Calculated properties

r2SCAN+rVV10 gives NaYP2S6 (C2) a calculated difference between the minimum direct gap and the fundamental band gap of the freestanding monolayer of 0.00 eV, an IP of the freestanding monolayer of 7.13 eV, a vacuum-level shift from one side of a freestanding layer to the other of 0.00 eV, a calculated bulk-to-monolayer band-gap widening of 0.18 eV and a net magnetic moment per unit area of a freestanding monolayer of 0 μB per nm².